Computed values

We ran DFT (r2SCAN) on Sn2Al2Ca2O9 (space group Pbcn, no. 60) and found that its electron effective mass along a is 0.39 m0, its me*[010] is 0.39 m0 and its me*[001] is 0.45 m0.

When AuKBr4 (space group P21/c, no. 14) is calculated with r2SCAN+rVV10, the me*[010] is 0.44 m0, the electron m* at 20° relative to the a–b plane normal is 0.81 m0 and the electron mass 20° off the a-axis is 0.86 m0.

When Si2As2O7 (space group P-1) is calculated with r2SCAN+rVV10, the electron m* at 4° relative to [1−10] is 0.94 m0, the electron m* at 4° relative to [110] is 2.2 m0 and the electron m* at 2° relative to the a–b plane normal is 5.8 m0.

When C2H4O2N2 (space group P21/c, no. 14) is calculated with r2SCAN+rVV10, the me*[001] is 1.1 m0, the me*[010] is 1.1 m0 and the conduction-band effective mass along the bc-plane normal is 1.8 m0.

When RbSCl3 (space group P-1, no. 2) is calculated with r2SCAN+rVV10, the electron m* at 16° relative to [110] is 1.2 m0, the electron m* at 9° relative to [1−11] is 17 m0 and the electron m* at 15° relative to [011] is 19 m0.

When Eu2CsI5 (space group P21/c, no. 14) is calculated with r2SCAN+rVV10, the me*[010] is 0.96 m0, the electron effective mass me* at 9° from c is 1.3 m0 and the effective mass of electrons at an angle of 9° to the normal of the (100) plane is 1.5 m0.

We ran DFT (r2SCAN) on Hf2As2O12S (space group Cc, no. 9) and found that its electron effective mass me* at 7° from c is 1.2 m0, its me*[010] is 1.4 m0 and its effective mass of electrons at an angle of 7° to the normal of the (100) plane is 2.4 m0.

When La2Pd2O5 (space group P42/m) is calculated with DFT (r2SCAN), the electron effective mass in the ab plane is 1.9 m0 and the me*[001] is 1.1 m0.

We ran DFT (r2SCAN) on thortveitite-type Tm2Si2O7 and found that its electron mass 31° off the a-axis is 0.48 m0, its electron m* at 31° relative to the a–b plane normal is 0.51 m0 and its me*[010] is 0.53 m0.

When Bi3O5 (space group P-1, no. 2) is calculated with DFT (r2SCAN), the electron effective mass me* at 6° from c is 0.62 m0, the electron effective mass at 12° from the normal to the ac plane is 2.0 m0 and the electron mass 11° off the a-axis is 8.3 m0.

When V10SrO15 (space group Cmce, no. 64) is calculated with r2SCAN+U, the me*[001] is 6.2 m0, the electron effective mass along a is 16 m0 and the me*[010] is 20 m0.

We ran r2SCAN+rVV10 on Ba2AsI (space group R-3m) and found that its electron effective mass in the ab plane is 0.44 m0 and its me*[001] is 0.45 m0.

When MoWSe3S (space group P3m1, no. 156) is calculated with r2SCAN+rVV10, the electron effective mass in the ab plane is 0.41 m0.

We ran r2SCAN+rVV10 on C7H6CoN4 (space group C2/c, no. 15) and found that its me*[010] is 30 m0 and its electron m* at 5° relative to [101] is 49 m0.

We ran r2SCAN+rVV10 on PdCs3O2 (space group Pnnm, no. 58) and found that its electron effective mass along a is 4.1 m0 and its me*[001] is 6.2 m0.

We ran r2SCAN+rVV10 on SnCd3Br8 (space group R-3m, no. 166) and found that its electron effective mass in the ab plane is 0.34 m0 and its me*[001] is 0.38 m0.

When CsRbRu2S4 (space group Cm) is calculated with r2SCAN+rVV10, the electron effective mass me* at 2° from c is 1.8 m0, the effective mass of electrons at an angle of 2° to the normal of the (100) plane is 5.3 m0 and the me*[010] is 12 m0.

We ran r2SCAN+U+rVV10 on Fe7Sb10O18Cl8 (space group P-1, no. 2) and found that its electron effective mass me* at 7° from c is 0.79 m0, its effective mass of electrons at an angle of 18° to the normal of the (100) plane is 3.8 m0 and its electron effective mass at 3° from the normal to the ac plane is 14 m0.

We ran r2SCAN+rVV10 on Sc7CoBr12 (space group R-3, no. 148) and found that its electron effective mass in the ab plane is 14 m0 and its me*[001] is 6.5 m0.

We ran r2SCAN+rVV10 on C6H4O4N2·2H2O (space group P-1, no. 2) and found that its electron m* at 3° relative to [101] is 0.72 m0, its electron m* at 5° relative to [10−1] is 6.1 m0 and its electron effective mass at 3° from the normal to the ac plane is 15 m0.

We ran DFT (r2SCAN) on K3CmO3 (space group Imma) and found that its me*[001] is 0.50 m0, its me*[010] is 0.60 m0 and its electron effective mass along a is 0.60 m0.

We ran r2SCAN+rVV10 on BiSr2F (space group Cmce, no. 64) and found that its me*[001] is 0.14 m0, its electron effective mass along a is 0.15 m0 and its me*[010] is 0.26 m0.

When KMg(SO4)2 (space group P-1) is calculated with DFT (r2SCAN), the electron m* at 12° relative to [10−1] is 0.84 m0, the electron m* at 8° relative to [1−10] is 6.5 m0 and the electron m* at 5° relative to [111] is 11 m0.

We ran r2SCAN+rVV10 on K2IBr (space group R-3m, no. 166) and found that its electron effective mass in the ab plane is 0.38 m0 and its me*[001] is 0.36 m0.

We ran r2SCAN+rVV10 on SnHgBaS4 (space group Ama2, no. 40) and found that its me*[001] is 0.23 m0, its electron effective mass along a is 0.45 m0 and its me*[010] is 0.52 m0.

When ReAg2TlBr8 (space group P2/m, no. 10) is calculated with r2SCAN+rVV10, the me* along [10−1] is 0.32 m0, the me*[010] is 0.92 m0 and the electron m* at 7° relative to [101] is 25 m0.

We ran r2SCAN+rVV10 on CsFe2S3 (space group Cmcm) and found that its me*[001] is 12 m0, its electron effective mass along a is 17 m0 and its me*[010] is 24 m0.

When MgZn7O8 (space group P3m1) is calculated with DFT (r2SCAN), the electron effective mass in the ab plane is 0.24 m0 and the me*[001] is 0.24 m0.

When Bi6O5F8 (space group P1, no. 1) is calculated with DFT (r2SCAN), the effective mass of electrons at an angle of 3° to the normal of the (100) plane is 0.45 m0, the electron effective mass me* at 4° from c is 0.63 m0 and the conduction-band effective mass at 3° to the b direction is 1.8 m0.

When Al2PdCl8 (space group P21/c, no. 14) is calculated with r2SCAN+rVV10, the electron m* at 3° relative to the a–b plane normal is 13 m0, the me*[010] is 18 m0 and the electron mass 3° off the a-axis is 39 m0.

When Rb3RuO5 (space group P3121) is calculated with DFT (r2SCAN), the electron effective mass in the ab plane is 9.3 m0.

When C10H11BrClNO3 (space group P21, no. 4) is calculated with r2SCAN+rVV10, the me*[010] is 2.9 m0 and the me*[001] is 9.1 m0.